crystal  symmetry  functional  remark  ΔE_f [eV/atom]
Nb₅Sn  No. 65  optB88-vdW  -  -0.01
CdPSSc  No. 160  DFT (r2SCAN)  -  -1.03
Co₃Ni₂Pt  No. 156  DFT (r2SCAN)  -  0.03
C₆HfSi₂Ta₃  No. 156  DFT (LDA)  doubtful: it includes the strain energy of another functional's geometry  0.04
CoFe₂Pt₃  No. 10  DFT (r2SCAN)  -  -0.29
Nb₂S₃Se₃V  No. 156  r²SCAN-L  doubtful: it includes the strain energy of another functional's geometry  -0.99
NbOTa  No. 99  HSE06+D3(BJ)  -  -1.16
TiPt2S3Se3  Cm  rev-vdW-DF2  -  -0.69
CoP₄Rh₃S₄  No. 146  DFT (LDA)  doubtful: it includes the strain energy of another functional's geometry  -0.92
Ag₂LiMg₃  No. 123  SevenNet-0 (machine-learned potential)  -  -0.19
Au₄Ta₇Ti  No. 107  PET-OMat-S (machine-learned potential)  -  -0.10
AsIn₄N₂Sb  No. 156  DFT (LDA)  -  0.10